Computed values

1. rhombohedral Cr4 Mg1 S8 (space group R-3m), Cr-site Ti (site 2 of 2), site fraction 1/8: WC (remark: doubtful: it includes the strain energy of another functional's geometry) energy of substitution -2.17 eV
2. monoclinic Al3 As2 B3 P4 (space group Cm), Al-site In (site 1 of 3), site fraction 1/6: r²SCAN energy of substitution 1.35 eV
3. orthorhombic Ag10 La1 Sr1 (space group Pmmm), Ag-site Zn (site 2 of 5), site fraction 1/20: GGA-PBEsol energy of substitution -0.13 eV
4. monoclinic Hf1 O8 Ti2 V1 (space group Cm), O-site N (site 2 of 8), site fraction 1/32: r²SCAN energy of substitution 4.33 eV
5. orthorhombic Ge3 Mo12 Pt1 (space group Pmmm), Ge-site Sn (site 2 of 2), site fraction 1/6: HSE06 energy of substitution 1.08 eV
6. Nb5W2Mo5 (space group C2/m), Ta substituting for Nb (next to 6 Mo, 6 Nb and 2 W), 1 in 15: rev-vdW-DF2 (remark: doubtful: it includes the strain energy of another functional's geometry) energy of substitution -0.12 eV
7. 1T-HfS2 (space group P-3m1), Rh substituting for Hf, 1 in 9: MACE-MPA-0+D3(BJ) (machine-learned potential) energy of substitution 4.58 eV
8. cubic Al12 Mn1 (space group Im-3), Mn-site Pb, site fraction 1/4: HSE06 energy of substitution 3.12 eV
9. rhombohedral Bi1 In1 Te2 (space group R3m), In-site Tl, site fraction 1/7: LDA energy of substitution -0.20 eV
10. hexagonal close-packed yttrium, substitutional Ta atom, site fraction 1/36: GGA-PBEsol energy of substitution 1.53 eV
11. Mg3ZrIr4 (space group P4/mmm), Pt substituting for Ir, 1 in 16: MS-B86bl (remark: doubtful: it includes the strain energy of another functional's geometry) energy of substitution -1.10 eV
12. monoclinic ordered PbSe<sub>0.25</sub>Te<sub>0.75</sub> (space group Pm), Pb-site Sn (site 3 of 4), site fraction 1/16: LDA energy of substitution 0.29 eV
13. tetragonal P2 Sr1 Zn2 (space group I4/mmm), Zn-site Cu, site fraction 1/10: GGA-PBEsol energy of substitution 0.27 eV
14. rhombohedral As3 B7 P2 Sb2 (space group R3m), B-site Ni (next to 1 As and 3 P), site fraction 1/28: r²SCAN energy of substitution 0.95 eV
15. hexagonal O1 Zr3 (space group P6<sub>3</sub>22), Zr-site Mo, site fraction 1/18: BEEF-vdW (remark: doubtful: it includes the strain energy of another functional's geometry) energy of substitution 1.55 eV
16. trigonal Al1 C1 N1 Zr3 (space group P-3m1), Zr-site Ta (next to 3 C), site fraction 1/18: GGA-PBEsol energy of substitution 0.00 eV
17. triclinic Bi2 Pd2 Sr1 (space group P-1), Bi-site Ge (5-fold site), site fraction 1/12: PET-OMAD-S (machine-learned potential) energy of substitution -0.36 eV
18. tetragonal As1 Fe1 K1 (space group P4/nmm), Fe-site Cu, site fraction 1/8: GGA-PBEsol energy of substitution 0.05 eV
19. D03 Fe<sub>3</sub>Ge, Fe-site Cu (next to 8 Fe), site fraction 1/24: SevenNet-0 (machine-learned potential) energy of substitution 0.79 eV
20. A15 V<sub>3</sub>Pd, vanadium-site Sn, site fraction 1/24: r²SCAN energy of substitution 0.04 eV
21. orthorhombic In1 Mg2 N4 P1 (space group Pmn2<sub>1</sub>), In-site Hg, site fraction 1/8: GGA-PBEsol (remark: doubtful) energy of substitution 2.96 eV
22. trigonal Hf3 S1 Se3 Te2 (space group P3m1), S-site Sb, site fraction 1/4: TM (remark: doubtful: it includes the strain energy of another functional's geometry) energy of substitution 2.89 eV
23. orthorhombic Cu3 P1 S2 Se2 (space group Pmn2<sub>1</sub>), Se-site Te (site 1 of 2), site fraction 1/8: HSE06 (remark: doubtful: it includes the strain energy of another functional's geometry) energy of substitution 0.63 eV
24. tetragonal In5 Ir1 Zr1 (space group P4/mmm), Zr-site Y, site fraction 1/4: r²SCAN energy of substitution -1.16 eV